DFT results

According to r²SCAN+D3(BJ)-ATM, orthorhombic AgLaSrSTe2(010) in Cmcm, no. 63 (7.2-Å-thick slab) has an ionization potential of 4.26 eV.
At the optB86b-vdW level, P substituting for Se in Ge3SeTe2 in P3m1 (1 in 4) shows a calculated HOMO-LUMO energy gap ΔE_HL of 0.000 eV.
At the r²SCAN+D3(BJ) level, Cd_In (site 2 of 7) in trigonal GaIn7Se6S2 in P3m1, no. 156 (on 1 of 21 sublattice sites) shows a unit cell dimension a of 3.963 angstrom, a length of lattice vector c of 33.06 angstrom, an average bond length at the dopant site (4 nearest neighbors) of 2.611 angstrom and a relative change in mean atomic volume of -0.321 %.
According to DFT-PBEsol, tetragonal GaZn3Ba(100) in I4mm, no. 107 (6.7-Å-thick slab) (remark: doubtful) has a DOS near E_F (about ±0.2 eV) of 0.637 states/eV per atom.
At the PET-OMat-S (machine-learned potential) level, Sc4IrRh3Pt4Zn4 in P-43m shows a volume of 15.6 Å^3/atom.
According to vdW-DF-C09, monoclinic SnAg5Au6(010) in C2/m, no. 12 (4.4-Å-thick slab) (remark: doubtful: it includes the strain energy of another functional's geometry) has a specific surface energy of 1.58 J m⁻².
At the DFT-PBEsol level, rhombohedral SnPdSe2 in R-3m, no. 166 shows a lowest optical phonon frequency at Γ (imaginary shown as negative) of 88.62 1/cm.
According to hybrid DFT (HSE06), trigonal PtSn2TaSe8 in P3m1, no. 156 (remark: doubtful: it includes the strain energy of another functional's geometry) has an enthalpy of formation of -0.50 eV atom⁻¹.